Within r2SCAN+rVV10, a single quintuple layer of GaInSe3 in the α-In2Se3 type with Se-Ga-Se-In-Se atomic sheets from the bottom (uniform polarization switching at frozen lattice from the bottom-fourfold, top-sixfold state, s is the path length over every atom, polar form with fourfold metal below) (remark: not checked against measurements) is found to have an electrostatic potential offset of the upper vacuum from the lower vacuum at path coordinate s = 2.35 Å of -0.38 V, an electrostatic potential offset of the upper vacuum from the lower vacuum at path coordinate s = 2.73 Å of 0.05 V, an electrostatic potential offset of the upper vacuum from the lower vacuum at path coordinate s = 3.01 Å of 0.39 V, an electrostatic potential offset of the upper vacuum from the lower vacuum at path coordinate s = 3.46 Å of 0.84 V, an electrostatic potential offset of the upper vacuum from the lower vacuum at path coordinate s = 3.75 Å of 1.01 V and an electrostatic potential offset of the upper vacuum from the lower vacuum at path coordinate s = 4.13 Å of 1.12 V.